We ran hybrid DFT (HSE06) on a Ga atom (bonded to 4 O at 1.77 to 2.08 Å; 5.0 Å from the defect's centre; 0.1 Å into the β-Ga2O3 from the interface) at an O vacancy with added H (charge +3; 4.6 Å into the β-Ga2O3 from the interface) in a stack of amorphous Al2O3 film on a β-Ga2O3(-201) substrate (remark: one small model of the interface; the glass has partly ordered; includes a wider rearrangement of the stack; atoms move off their sites; the passivant doesn't stay bonded at the defect) and found that its ground-state intrinsic atomic orbital (IAO) charge on the gallium atom is 1.17 e.
When atomic H adsorbed on Al-terminated θ-CuAl2(001) precovered with 2.2 acac per nm² (1.83 nm² cell, acac: acetylacetonate) is calculated with rev-vdW-DF2 (remark: the layer has a lower arrangement that the search missed), the minimum adsorbate–surface H–Al distance is 1.68 angstrom.
We ran rev-vdW-DF2 on CH3CH2CH2* on W(110) and found that its net atoms-in-molecules (AIM) charge of the adsorbate is -0.50 e, its work-function difference between the surface with and without the adsorbate, one adsorbate per 1.14 nm² is -0.71 eV and its top harmonic vibrational frequency of the adsorbed species is 3017 cm^-1.
We ran r2SCAN+rVV10 on the band of the scissor of SiH2 bonded to Ge and Si (one mode per cell) at the reacting site after the step Si2H6(g) → Si2H5* + H* (at the two atoms of one dimer (bare Si and bare Ge)) on Si(001)-(2×1):H surface (termination intact outside the sites involved) (cell area 2.4 nm²) (remark: not checked against measurements; this method's intensities are noisy on Si and Ge, and weak ones by twofold or more; the product may have lower forms) and found that its IR intensity per cell from the dynamic dipole normal to the surface is 13 km/mol.